First-principles data

PET-MAD-S 1.6 (machine-learned potential) predicts that Cd2ZnS2Se (space group No. 156) has a softest optical mode frequency at q = 0 (negative if unstable) of 34.43 1/cm.
r2SCAN predicts that ordered In0.25Ga0.75As0.75Sb0.25 (space group No. 156) has a softest optical mode frequency at q = 0 (negative if unstable) of 41.65 1/cm.